* Y₂Si₂O₇ [P2₁/m], W at the Y position (WY), 1 in 8: PBEsol (remark: doubtful: two programs disagree under PBEsol) largest spin moment on one atom 1.649 μB
* Y2PtGa8 [P4/mmm], neutral Pt vacancy, 44-atom cell: r2SCAN mean outward shift of the defect site's first shell of neighbours -0.164 Å, largest shift of a host atom 0.164 Å
* YLu₃Cu₄C₄ [I4̄2m]: HSE06 energy of mixing from YCuC and LuCuC in the P42/mmc structure 0.646 meV/atom
* ordered Mg₀.₅Zn₀.₅Te [Pnma]: sX-LDA computed widest gap near the Fermi level 2.275 eV, computed gap between filled and empty levels 2.275 eV